Calculated properties

Within PBEsol ΔSCF on HSE06 geometries, an O atom (bonded to 2 Si at 1.62 to 1.63 Å with an angle of 137°; 3.5 Å from the defect's centre; 3.0 Å into the amorphous SiO2 from the interface) at a Si dangling bond (backed by three Si, a centre of the Pb family) with added NH2 (charge 0; 0.1 Å into the amorphous SiO2 from the interface) in a stack of Si(001)–SiO2 interface model 3 (remark: atoms' shifts narrowly missed their lab check; one small model of the interface) is found to have a core-level O 1s binding-energy shift (relative to the same atom without the defect) of 0.09 eV, an initial-state part of the O 1s shift (relative to the same atom without the defect) of 0.17 eV and a final-state (screening) part of the O 1s shift (relative to the same atom without the defect) of -0.08 eV.

An O atom (bonded to 2 Si at 1.59 to 1.64 Å with an angle of 168°; 2.8 Å from the defect's centre; 2.6 Å into the amorphous SiO2 from the interface at the Si face (0001) of 4H-SiC) at a Si dangling bond (backed by three C) with added SH (charge 0; 0.8 Å into the amorphous SiO2 from the interface at the Si face (0001) of 4H-SiC) in a stack of SiO2 on polar 4H-SiC surfaces was studied in HSE06 ΔSCF (remark: atoms' shifts narrowly missed their lab check; one small model of the interface), where its core-level O 1s binding-energy shift (relative to the mean line inside the amorphous SiO2 without the defect) equals -0.93 eV.

An O atom (bonded to 1 Ge at 1.73 Å and 1 Hf at 2.00 Å with an angle of 171°; 3.7 Å from the defect's centre; 0.8 Å into the amorphous HfO2 from the interface) at a Ge dangling bond (backed by three Ge) (charge -1; 0.2 Å into the Ge from the interface) in a stack of HfO2 on (001)-oriented Ge was studied in HSE06 ΔSCF (remark: atoms' shifts narrowly missed their lab check; one small model of the interface), where its core-level O 1s binding-energy shift (relative to the mean line inside the amorphous HfO2 without the defect) equals -0.51 eV.

An O atom (bonded to 2 Al at 1.85 to 1.94 Å, 1 Hf at 2.29 Å and 1 Zr at 2.34 Å; 2.4 Å from the defect's centre; 0.3 Å into the amorphous Al2O3 from the interface) at an O vacancy (charge 0; at the interface) in a stack of orthorhombic Hf0.5Zr0.5O2(100) on amorphous Al2O3 was studied in r2SCAN ΔSCF on HSE06 geometries (remark: atoms' shifts narrowly missed their lab check; one small model of the interface; the alloy is an ordered stand-in), where its core-level O 1s binding-energy shift (relative to the same atom without the defect) equals 0.01 eV.

Within LAK ΔSCF on r2SCAN geometries, a hydroxyl's O at interstitial H (charge -1; with two electrons trapped on metals) in amorphous InGaZnO_x (In/Ga/Zn molar ratio 2/2/1) (remark: a learned potential made the glass; without the cell's charged background, about 0.2 eV higher per unit of positive charge; some sites may ionize in a larger cell; some sites aren't minima in HSE06; some sites include a lasting rearrangement of the glass; most sites are probably less stable than at charge +1) is found to have a core-level O 1s binding-energy shift (relative to its element's mean in the defect-free film, mean over 33 sites) of 1.09 eV, a core-level O 1s binding-energy shift (relative to its element's mean in the defect-free film, lowest of 33 sites) of 0.13 eV, a core-level O 1s binding-energy shift (relative to its element's mean in the defect-free film, highest of 33 sites) of 2.29 eV and a core-level O 1s binding-energy shift (relative to its element's mean in the defect-free film, mean over the 5 sites where it's bonded to 2 In) of 0.64 eV.

An O atom (neighbours Ga at 1.81 Å (which has 4 O), Zn at 1.87 Å (4 O), Zn at 2.07 Å (5 O); 2.63 Å from the defect) at an O vacancy (charge +2; the missing O was bonded to 2 Ga and 2 Zn; nearest metals Ga at 2.2 Å, Zn at 2.4 Å, Zn at 2.5 Å, Ga at 2.6 Å and Ga at 3.2 Å) in non-crystalline Ga-Zn oxide of metal composition Ga:Zn = 1:1 was studied in HSE06 ΔSCF on r2SCAN geometries (remark: not checked against measurements; a learned potential made the glass; without the cell's charged background, about 0.2 eV higher per unit of positive charge), where its core-level O 1s binding-energy shift (relative to its element's mean in the defect-free film) equals -0.30 eV.

An O atom (bonded to 2 Al at 1.72 to 1.86 Å and 1 La at 2.29 Å; bonded to the added La; 3.5 Å into the amorphous Al2O3 from the electrode's outer plane) at La on Al's site (2.4 Å into the amorphous Al2O3 from the electrode's outer plane) in a stack of amorphous Al2O3 between Mo(110) electrodes with 6.2 more O per nm² was studied in LAK ΔSCF on r2SCAN geometries (remark: atoms' shifts narrowly missed their lab check; one small model of the interface; the stack has a lower, rebuilt form), where its core-level O 1s binding-energy shift (relative to the same atom without the defect) equals -0.63 eV.

Within r2SCAN ΔSCF, an O atom (neighbours Ga at 1.77 Å (which has 5 O), Ga at 1.82 Å (5 O); 2.56 Å from the defect) at interstitial H (charge -1; as H on metal; nearest metals In at 1.8 Å, In at 2.2 Å, In at 2.8 Å, Ga at 3.6 Å and In at 3.6 Å) in amorphous InGaZnO_x (In/Ga/Zn molar ratio 3/1/1) (remark: not checked against measurements; a learned potential made the glass; the structure isn't a minimum in HSE06; usually not the lowest form at this charge; includes a lasting rearrangement of the glass; without the cell's charged background, about 0.2 eV higher per unit of positive charge) is found to have a core-level O 1s binding-energy shift (relative to its element's mean in the defect-free film) of -1.02 eV.

Within HSE06 ΔSCF, an O atom (bonded to 3 Hf at 2.00 to 2.29 Å; 2.4 Å from the defect's centre; 1.7 Å into the amorphous HfO2 from the interface) at interstitial H (charge -1; 0.4 Å into the amorphous SiO2 from the interface) in a stack of a-HfO2-coated a-SiO2 (remark: atoms' shifts narrowly missed their lab check; one small model of the interface; includes a wider rearrangement of the stack; not converged with the cell's size) is found to have a core-level O 1s binding-energy shift (relative to the same atom without the defect) of -1.56 eV.

An O atom (neighbours Ga at 2.01 Å (which has 5 O), In at 2.14 Å (5 O), In at 2.15 Å (6 O), In at 2.37 Å (6 O)) in non-crystalline In-Ga oxide of metal composition In:Ga = 2:1 (pristine, quenched model 4) was studied in LAK ΔSCF on r2SCAN geometries (remark: not checked against measurements; a learned potential made the glass), where its core-level O 1s binding-energy shift (relative to its element's mean in the defect-free film) equals -0.13 eV.

An O atom (neighbours Zn at 1.98 Å (which has 4 O), Zn at 2.00 Å (4 O), In at 2.15 Å (5 O), In at 2.25 Å (6 O); 2.56 Å from the defect) at an O vacancy (charge 0; the missing O was bonded to 1 In and 2 Zn; nearest metals Zn at 1.6 Å, Zn at 1.6 Å, In at 2.1 Å, Zn at 2.8 Å and In at 3.0 Å) in amorphous InGaZnO_x (In/Ga/Zn molar ratio 1/1/2) was studied in LAK ΔSCF on r2SCAN geometries (remark: not checked against measurements; a learned potential made the glass), where its core-level O 1s binding-energy shift (relative to its element's mean in the defect-free film) equals -0.65 eV.

An O atom (in Cl2HHfO; bonded to H and Hf, and to Hf of the surface) of the adsorbed product of the step O-HfCl3* + H2O → O-HfCl2(OH)* + HCl (earlier: HfCl4 binds at O-H and loses Cl as HCl) on hydroxylated m-HfO2(001) slab with 7.6 bridge-bonded OH per nm² of surface (areal coverage of 0.95 per square nanometer) was studied in HSE06 ΔSCF on r2SCAN+rVV10 geometries (remark: not checked against measurements; the product may have lower forms), where its core-level O 1s binding-energy shift (relative to O bonded to 2 H in gaseous H2O) equals -2.65 eV.

An O atom (in C5MoO5; bonded to C; one of 5 alike) of reacted Mo(CO)6 (split into C5MoO5 (on O) and CO (on W)) on O-covered W(110) (0.50 ML, threefold sites, 2×1) (areal coverage of 0.88 per square nanometer) was studied in RPBE ΔSCF on r2SCAN+rVV10 geometries (remark: not checked against measurements; other products may be lower), where its core-level O 1s binding-energy shift (relative to O bonded to C in gaseous hexacarbonylmolybdenum, after adding the adsorbate-free surface's work function) equals -2.25 eV.

Within HSE06 ΔSCF, an O atom (bonded to 4 Hf at 2.10 to 2.38 Å; 2.7 Å from the defect's centre; 4.2 Å into the amorphous HfO2 from the SiO2/HfO2 interface nearest the channel's lower face) at an O vacancy (charge 0; 4.8 Å into the amorphous HfO2 from the SiO2/HfO2 interface nearest the channel's upper face) in a stack of film of HfO2 on SiO2-covered Si(110) (remark: atoms' shifts narrowly missed their lab check; one small model of the interface; includes this model's interface dipole; not converged with the cell's size) is found to have a core-level O 1s binding-energy shift (relative to the mean line inside the amorphous SiO2 on the channel's upper face without the defect) of -1.45 eV.

Within r2SCAN ΔSCF on HSE06 geometries, an O atom (bonded to 1 H at 0.97 Å, 2 Zn at 1.99 to 2.05 Å and 1 In at 2.22 Å; bonded to the added H; 6.7 Å into the amorphous InGaZn4O7 from the other interface) at interstitial H (charge +1; 6.9 Å into the amorphous InGaZn4O7 from the interface) in a stack of a-Al2O3-coated a-InGaZn4O7 (remark: atoms' shifts narrowly missed their lab check; one small model of the interface; atoms move off their sites) is found to have a core-level O 1s binding-energy shift (relative to the mean line inside the amorphous InGaZn4O7 without the defect) of 1.66 eV.

Hafnium-site tantalum complexed with a hafnium monovacancy in ordered Hf0.5Zr0.5O2 (Pc, #7) (polar orthorhombic phase, Hf and Zr in alternate (001) planes, charge -3, atom: O with 1 Ta at 1.97 Å and 2 Zr at 2.10 to 2.23 Å, 2.0 Å from the defect) was studied in PBEsol ΔSCF on r2SCAN geometries (remark: such values missed their lab check), where its core-level O 1s binding-energy shift (relative to the same site in the perfect crystal) equals -0.83 eV and its core-level O 1s binding-energy shift (relative to the mean over O's sites in the perfect crystal) equals -0.60 eV.